With DFT-r2SCAN, we obtain for the (010) face of SrPt2S4 (P2_1/m, monoclinic) (top layer half a layer of PtS2, then SrPtS2) a mean tensile surface stress (τ_11 + τ_22)/2 of 0.5 N/m.

Calculations on the (110) face of BiPdTe (P2_13, cubic) (top layer half a layer of Te, then BiPd2Te) with r²SCAN+rVV10 yield a mean tensile surface stress (τ_11 + τ_22)/2 of 1.0 N/m.

Calculations on the (111) face of GdBe13 (Fm-3c, cubic) (top layer half a layer of Be, then half a layer of Be, half a layer of Be and 3 Be) with DFT-r2SCAN yield a mean tensile surface stress (τ_11 + τ_22)/2 of 0.9 N/m.

With DFT-r2SCAN, we obtain for the (100) surface of Ag2GeO3 (Cmc21) (ending in AgO over GeO) a mean tensile surface stress (τ_11 + τ_22)/2 of -1.3 N/m.